Calculated properties

According to PBEsol+DMFT at 600 K with a fixed double counting, paramagnetic, Ba3Fe4Zn2As4P2 (I-4m2) has a paramagnetic DMFT band gap of 0.0 eV, a largest DMFT instantaneous local moment m_inst along the spin quantisation axis of 2.73 μ_B and a largest PM-state long-lived site magnetic moment along one axis calculated with DMFT of 2.50 μ_B.

At the r²SCAN level, NbN2 (Cmce) shows a mass density of 5.03 g/cm^3, an E_compound − E_competing phases of 260 meV/atom, a crystal binding energy relative to isolated atoms of 6.03 eV/atom and a density of states at the Fermi energy of 0.03 per eV per atom.

At the r²SCAN level, MgBeMo2N4 (R3m) shows a mass density of 6.29 g/cm^3, an E_compound − E_competing phases of 45 meV/atom, a crystal binding energy relative to isolated atoms of 5.44 eV/atom and a density of states at the Fermi energy of 0.05 per eV per atom.

At the r²SCAN+U level, FeMoF7 (Imma) shows an average volume per atom of 15.4 Å3/atom.

According to r²SCAN+rVV10, Zn5CN2 (P3) has a net spin moment of 0.00 μB/atom.

According to r²SCAN, NaYV2O6 (Pmn21) (remark: the magnetic order is undecided) has a highest magnetic moment on any atom of 0.82 μ_B, a volume magnetization μ0M of 0.22 T, an absolute DOS spin polarization at EF of 100 % and a FM stabilisation energy against the most favourable competing order of 3 meV per magnetic atom.

At the r²SCAN level, CoInSn2 (P2_1/m) shows a ΔEf of 0.05 eV/atom.

According to r²SCAN, Ba3SrHf2Re2O12 (Pn-3m) has a highest magnetic moment on any atom of 1.35 μ_B, a volume magnetization μ0M of 0.00 T and a FM stabilisation energy against the most favourable competing order of -109 meV per magnetic atom.

According to r²SCAN+U, La5V2O12 (C2) (remark: the magnetic order is undecided) has a highest magnetic moment on any atom of 0.75 μ_B, a volume magnetization μ0M of 0.04 T and a FM stabilisation energy against the most favourable competing order of 0.0 meV per magnetic atom.

At the r²SCAN level, TlFeO2 (P6_3mc) shows a mass density of 6.47 g/cm^3 and a crystal binding energy relative to isolated atoms of 4.44 eV/atom.

According to r²SCAN, Nb2V4O9 (P-3c1) has a ΔEf of -2.64 eV/atom.

At the r²SCAN level, Sc2Fe (P-1) shows a ΔEf of 0.03 eV/atom.